First-principles data

Calculations on Mg₃Y₃IrZn₂ [P6̄2m, No. 189] with optB88-vdW yield a near-Fermi-level density of states (DOS, window half-width ≈ 0.2 eV) of 1.154 states/eV per atom.
Calculations on a PtCu₂(001) slab [I4₁/amd, No. 141] (5.6 Å film) with PBEsol yield a near-Fermi-level density of states (DOS, window half-width ≈ 0.2 eV) of 0.806 states/eV per atom.
With PBEsol, we obtain for a film with its surfaces parallel to the (100) planes of FeIr₂Pt (about 8 Å thick) a net magnetic moment μ of 0.86 μB/atom.
With rVV10, we obtain for YAu₂Al₂ [I4/mmm, No. 139] a near-Fermi-level density of states (DOS, window half-width ≈ 0.2 eV) of 0.488 states/eV per atom.
With MACE-MPA-0 (machine-learned potential), we obtain for Sc2C3N6 [C2/m] a Debye temperature (elastic) of 640.9 K.
Calculations on NaLi₂LaP₂ [P3̄m1, No. 164] with HSE06 yield a mean atomic volume of 19.0 Å³ per atom.
With r2SCAN, we obtain for GaB4P5 [R3m] a near-Fermi-level density of states (DOS, window half-width ≈ 0.4 eV) of 0.069 states/eV per atom.
With v2-sregTM, we obtain for a LaRhAl₂(110) slab [Cmcm, No. 63] (11.8 Å film) an E_vac − EF of 4.34 eV.
With MACE-MPA-0 (machine-learned potential), we obtain for Ti₅RuFe₄ [P4/mmm, No. 123] a C44 of 85.22 GPa, a ν_VRH of 0.265, a longitudinal acoustic velocity (polycrystalline average) of 6.749 km s⁻¹, a polycrystalline transverse sound velocity of 3.816 km s⁻¹ and a Debye temperature (elastic) of 533.6 K.
Experimentally, SnS (Pnma) has an electron affinity of 3.65 eV (single crystal, 300 K, XPS and IPES). With LDA, we obtain for a SnS(001) slab [P4/nmm, No. 129] (11.8 Å film) a CBM depth below vacuum of 3.68 eV.
With optB88-vdW, we obtain for Au_Rh in NbRhSi [Pnma, No. 62] (1 in 8) a near-Fermi-level density of states (DOS, window half-width ≈ 0.4 eV) of 0.455 states/eV per atom.
Calculations on Ni₂AuIn [P4/mmm, No. 123] with WC (remark: doubtful: the average over energy may be far from the value at the Fermi level itself, and can even change the other way) yield a near-Fermi-level density of states (DOS, window half-width ≈ 0.4 eV) of 0.607 states/eV per atom.
Calculations on Cu₂Ti₃O₈ [C2/m, No. 12] with r2SCAN (remark: not the ground state) yield a maximum local spin moment of 0.682 μB.
Calculations on Ir₁₂CoRu₂ [I4/m, No. 87] with PET-OMat-S (machine-learned potential) yield a Hill-averaged shear modulus GH of 207.2 GPa, an E_Hill of 510.3 GPa, a C11 of 562.8 GPa, a C12 of 178.2 GPa, a C13 of 210.6 GPa and a C33 of 527.5 GPa.
With HISS, we obtain for a film with its surfaces parallel to the (010) planes of Ni₂SnSb (about 10 Å thick (on the ordered crystal's own axes), with Au for the outermost Sn) a near-Fermi-level density of states (DOS, window half-width ≈ 0.2 eV) of 0.437 states/eV per atom.
Calculations on Pd₄MnPt₅Ni₄ [Amm2, No. 38] with PBEsol yield a mass density of 14.87 g/cm³, a mean nearest-neighbour distance of 2.586 Å, a lattice parameter a of 3.833 Å, a unit cell dimension b of 3.837 Å, a c lattice constant of 25.67 Å and an average distance between Pt and its 12 nearest neighbours of 2.719 Å.
With r2SCAN+rVV10, we obtain for Sb substituting for Bi in CaBi2O4 [C2/m] (1 in 8) a theoretical max. energy gap near EF of 2.064 eV and a theoretical gap between the highest occupied and lowest unoccupied levels of 2.064 eV.
Calculations on In substituting for Nb in D022 NbAl3 [I4/mmm] (20% In) with PBEsol yield a near-Fermi-level density of states (DOS, window half-width ≈ 0.4 eV) of 0.428 states/eV per atom.
Calculations on In₃TaO₄ [Imm2, No. 44] with MS1 (remark: doubtful) yield an electron band mass of 0.44 m₀.
With PBEsol, we obtain for Sr2Ni4MgZn5 [Cmmm] a longitudinal acoustic velocity (polycrystalline average) of 4.619 km s⁻¹, a polycrystalline transverse sound velocity of 2.497 km s⁻¹ and a Debye temperature (elastic) of 325.2 K.
Calculations on an AlB2-type MgB₂(101̄1) slab [P6/mmm, No. 191] (10.6 Å film) with LDA (remark: doubtful: it includes the strain energy of another functional's geometry) yield a surface energy σ of 2.26 J/m^2.
Calculations on Al substituting for Si in Co3Si2 [P-3m1] (1 in 12) with r2SCAN yield a substitution energy of 0.90 eV.
Calculations on the (110) surface of Ti4IrAu [P4/mmm] (8.6 Å film) with PBEsol yield a surface energy σ of 2.20 J/m^2.
Calculations on Si_Sb in Zr₆VSb₂ [P31m, No. 157] (1 in 6) with r2SCAN yield a substitution energy of 0.29 eV.
With HSE06, we obtain for a film with its surfaces parallel to the (100) planes of SrMnRhGe₂ (about 8 Å thick, with Ti for the outermost Mn) a near-Fermi-level density of states (DOS, window half-width ≈ 0.2 eV) of 0.357 states/eV per atom, a spin polarisation in the vicinity of the Fermi level of 15.03 % and a maximum local spin moment of 3.982 μB.
With HSE06, we obtain for the (100) surface of ZrNbN [P4/nmm] (4.9 Å film) an E_vac − EF of 3.11 eV.
With PBEsol, we obtain for a neutral H interstitial in V3Co13 [Amm2] (32-atom cell) (remark: doubtful) a largest host-atom relaxation distance of 0.095 Å.
Calculations on FeNiPt₅ [Imm2, No. 44] with SevenNet-0 (machine-learned potential) yield a polycrystalline transverse sound velocity of 1.649 km s⁻¹ and a Debye temperature (elastic) of 228.6 K.
Calculations on Cr_Mn in Na₂MnTeO₆ [R3, No. 146] (1 in 4) with r2SCAN+rVV10 (remark: doubtful: the run may have ended in a false, metastable or unconverged electronic or spin state) yield a substitution energy of 0.17 eV.
Calculations on Mg_Al⁰ in CaMgAl [C2/m, No. 12] (36-atom cell, from the pure elements) with HSE06 (remark: doubtful: it includes the strain energy of another functional's geometry) yield a formation enthalpy of 0.37 eV.
With r2SCAN+D3(BJ)-ATM, we obtain for Sc₂O₂ClBr [Pmm2, No. 25] a formation energy from the elements of -3.25 eV/atom.
Calculations on P_As in BaNbNiAs₂ [I4̄m2, No. 119] (1 in 10) with PBEsol yield a substitution energy of -0.43 eV.